Calculated properties

HSE06 with spin–orbit coupling predicts that the junction between In0.4375Al0.5625P and AlAs, strained to AlAs (001) has a conduction band step from In0.4375Al0.5625P to AlAs of -0.006 eV. r2SCAN predicts that the 193Ir Mössbauer spectrum of La2IrAu [P21/m] has a ΔEQ(Ir) of -4.21 mm/s, a zz component of the Ir electric-field-gradient tensor in its principal axis system of -27.3 ×10²¹ V/m² and an EFG asymmetry (Ir) of 0.03. r2SCAN+rVV10 with HSE06 band edges gives a Cd self-interstitial in ordered Mg0.5Cd0.5Te [I-42d, No. 122] (remark: further charges may be stable) a zero-phonon line for hole capture in charge state 0 of 1.59 eV, a reorganization energy for hole capture by the q = 0 defect of 0.27 eV, a ⟨ħω⟩ (h⁺ capture, initial q = 0) of 20 meV, an Eem (radiative h⁺ capture, initial charge 0) of 1.32 eV and a 300 K emission peak width (FWHM) for capture of a VBM hole by the 0 charge state of 0.29 eV. r2SCAN with spin–orbit coupling gives electrons in Ba2TiSe4 [P21/m] a Seebeck coefficient (1e+21 cm⁻³ doping, 300 K) of -49 μV K⁻¹.